DFT results

DFT (r2SCAN) predicts that NiMn4N5 (R-3m, No. 166) has a site magnetic moment (max.) of 3.35 μB, a magnetic polarization J of 0.00 T, a Fermi-level spin polarization magnitude of 0.00 % and an energy of the lowest non-ferromagnetic order relative to the ferromagnetic state of -99.2 meV per magnetic atom. DFT (r2SCAN) gives ZnMn4N5 (I4/m, No. 87) a site magnetic moment (max.) of 3.22 μB, a magnetic polarization J of 0.00 T, a Fermi-level spin polarization magnitude of 0.00 % and an energy of the lowest non-ferromagnetic order relative to the ferromagnetic state of -92 meV per magnetic atom.